Crystal; Symmetry; Case; Method; Result
Ti2MnO4 (101) surface; I41/a; terminated by half a plane of Ti over Mn; r²SCAN+U; outward relaxation of surface Ti atoms relative to the slab center -0.15 Å
C28H22CuN8O6 (101) surface; P-1; terminated by H (out of CuH6O2) over H (out of H2O), CH (out of C2H3), CN (out of C2N), N, C2H (out of C3H2), half a plane of C, CH, half a plane of C, N, CH (out of C3H2), C2N, C (out of C2N), CH2 (out of C2H3), C, CO, HO (out of H2O), CuH5O2 (out of CuH6O2) and H2O; r²SCAN+rVV10; outward relaxation of surface H atoms relative to the slab center 0.10 Å
InNbRu2 (110) surface; Fm-3m; terminated by InNbRu2 over InNbRu2; r2SCAN meta-GGA; "outward relaxation of surface Ru atoms relative to the slab center -0.15 Å; outward relaxation of surface Nb atoms relative to the slab center -0.15 Å; outward relaxation of surface In atoms relative to the slab center 0.39 Å"
SrCoAsO5H (110) surface; P212121; terminated by O over O, Sr and AsO2; r²SCAN+U; outward relaxation of surface O atoms relative to the slab center -0.03 Å
Al2BaSb2O7 (01-12) surface; R32; terminated by SbO over O; r2SCAN meta-GGA; "outward relaxation of surface Sb atoms relative to the slab center -0.12 Å; outward relaxation of surface O atoms relative to the slab center 0.08 Å"
B1 calcium selenide (210) surface; -; terminated by CaSe over CaSe; r²SCAN+rVV10; "outward relaxation of surface Ca atoms relative to the slab center -0.15 Å; outward relaxation of surface Se atoms relative to the slab center 0.06 Å"
Sc3Pt2Au; P4/mmm; (001) surface, ending in half a plane of Au over Sc; r2SCAN meta-GGA; outward relaxation of surface Au atoms relative to the slab center -0.16 Å
Ru2GdP2 (103) surface; I4/mmm; terminated by Ru over P; r2SCAN meta-GGA; outward relaxation of surface Ru atoms relative to the slab center -0.22 Å
Ga4Fe3 (110) surface; C2/m; terminated by half a plane of Fe over half a plane of Fe and Ga; r2SCAN meta-GGA; outward relaxation of surface Fe atoms relative to the slab center -1.72 Å
NiSrGe (100) surface; Pnma; terminated by Ge over Sr; r2SCAN meta-GGA; outward relaxation of surface Ge atoms relative to the slab center -0.17 Å
Fe2Er2Si2C (100) surface; C2/m; terminated by half a plane of C over Er; r2SCAN meta-GGA; outward relaxation of surface C atoms relative to the slab center -0.34 Å
Ti3CO3 (001) surface; P21/m; terminated by TiO2 over Ti2C; r2SCAN meta-GGA; "outward relaxation of surface O atoms relative to the slab center 0.00 Å; outward relaxation of surface Ti atoms relative to the slab center -0.12 Å"
Sn2BaSb2 (0001) surface; R-3m; terminated by Sn over Sb; r²SCAN+rVV10; outward relaxation of surface Sn atoms relative to the slab center 0.02 Å
Sr2YAlS5; Cmc21; (010) surface, ending in S over S; r2SCAN meta-GGA; outward relaxation of surface S atoms relative to the slab center -0.12 Å
Au2PtRhBa8 (001) surface; P2/m; terminated by half a plane of Au over 2 Ba; r2SCAN meta-GGA; outward relaxation of surface Au atoms relative to the slab center -0.14 Å
BaIr2In9; P6/mmm; (10-10) surface, ending in half a plane of BaIn over 2 In; r2SCAN meta-GGA; "outward relaxation of surface In atoms relative to the slab center -0.04 Å; outward relaxation of surface Ba atoms relative to the slab center -0.59 Å"
lead diselenide (PbSe2); C2/m; (110) slab, terminated by Se over Pb; r²SCAN+rVV10; outward relaxation of surface Se atoms relative to the slab center -0.30 Å
MgAg2F8 (001) surface; P21/c; terminated by F (out of AgF) over F, Ag (out of AgF), F, F, Mg, F, F, AgF, F, F, AgF and F; r2SCAN meta-GGA; outward relaxation of surface F atoms relative to the slab center -1.14 Å
Bi2HoO4Br (001) surface; P4/mmm; terminated by half a plane of Br over Bi; r2SCAN meta-GGA; outward relaxation of surface Br atoms relative to the slab center -0.27 Å
Ti4SiN2; Cmcm; (130) surface, ending in Si over Ti; r2SCAN meta-GGA; outward relaxation of surface Si atoms relative to the slab center 0.20 Å
Ir2NiBa3O9 (0001) surface; P63/mmc; terminated by half a plane of Ni over BaO3; r2SCAN meta-GGA; outward relaxation of surface Ni atoms relative to the slab center -0.69 Å
Au2Tl2P2Se6 (100) surface; C2/m; terminated by Tl over Se and 2 Se; r²SCAN+rVV10; outward relaxation of surface Tl atoms relative to the slab center -0.47 Å
TlSe-type InGaSe2; I4/mcm; (101) surface, ending in Se over InGa; r²SCAN+rVV10; outward relaxation of surface Se atoms relative to the slab center 0.22 Å
perovskite VMnO3 (120) surface; Pnma; terminated by O (out of MnO2) over O, MnO (out of MnO2) and 2 V; r2SCAN meta-GGA; outward relaxation of surface O atoms relative to the slab center -0.15 Å